First-principles data

compound  symmetry  theory  result
C14H20N4S  P21, #4  r2SCAN+rVV10  effective hole mass parallel to a 6.2 m_0; effective hole mass parallel to b 9.9 m_0
InGe2TaO8  I-4m2  r2SCAN meta-GGA  basal-plane hole effective mass 3.5 m_0; mh* along c 2.4 m_0
RbFeNbSe3  P21/m, #11  r2SCAN meta-GGA  effective hole mass parallel to b 0.45 m_0; mh* along c 1.4 m_0; hole effective mass perpendicular to the bc plane 50 m_0
Na2CrTi2S6  C2/m, #12  r2SCAN meta-GGA  effective hole mass parallel to b 0.75 m_0; hole mass mh at 15 degrees from [101] 2.6 m_0; hole mass mh at 7 degrees from [10−1] 11 m_0
Ga2TiO5  C2/c  r2SCAN meta-GGA  hole mass mh at 20 degrees from [10−1] 1.1 m_0; effective hole mass parallel to b 2.7 m_0; effective hole mass mh parallel to [101] 5.8 m_0
Al(NH3)2F3  C2/m  r2SCAN+rVV10  valence-band hole effective mass at an angle of 3° to the reciprocal axis a* 0.72 m_0; hole effective mass mh* at 3° from [001] 3.0 m_0; effective hole mass parallel to b 3.1 m_0
Sr2AgBiS4  P2/m  r2SCAN+rVV10  effective hole mass parallel to b 0.39 m_0; hole mass mh at 3 degrees from [101] 0.68 m_0; hole mass mh at 4 degrees from [10−1] 12 m_0
Y3ONS2  C2/m  r2SCAN meta-GGA  effective hole mass along a direction 11° from the a axis 0.63 m_0; effective hole mass parallel to b 1.3 m_0; hole effective mass at 11 degrees from the direction perpendicular to the ab plane 6.8 m_0
RbPb2BiCl8  P2/m, #10  r2SCAN+rVV10  hole effective mass at 21 degrees from the direction perpendicular to the ab plane 0.85 m_0; effective hole mass parallel to b 1.1 m_0; effective hole mass along a direction 21° from the a axis 1.2 m_0
melilite-type Gd2Be2GeO7  -  r2SCAN meta-GGA  basal-plane hole effective mass 22 m_0; mh* along c 8.4 m_0
K2CoH5  P4/mmm, #123  r2SCAN meta-GGA  mh* along c 8.0 m_0
Cs2NpTe3  Cmcm, #63  r2SCAN+rVV10  mh* along c 0.098 m_0; effective hole mass parallel to b 25 m_0; effective hole mass parallel to a 31 m_0
Tl3HSe2O8  C2/m, #12  r2SCAN meta-GGA  valence-band hole effective mass at an angle of 9° to the reciprocal axis a* 2.3 m_0; effective hole mass parallel to b 2.6 m_0; hole effective mass mh* at 9° from [001] 3.7 m_0
KBeScF6  P21/m, #11  r2SCAN meta-GGA  hole effective mass mh* at 16° from [001] 7.0 m_0; effective hole mass parallel to b 9.8 m_0; valence-band hole effective mass at an angle of 16° to the reciprocal axis a* 16 m_0
C12H2F8N2S4  P21/c, #14  r2SCAN+rVV10  effective hole mass parallel to b 3.3 m_0; valence-band hole effective mass at an angle of 4° to the reciprocal axis a* 14 m_0; hole effective mass mh* at 4° from [001] 36 m_0
GdCrIrO6  P-31c  r2SCAN+U  basal-plane hole effective mass 2.2 m_0; mh* along c 1.6 m_0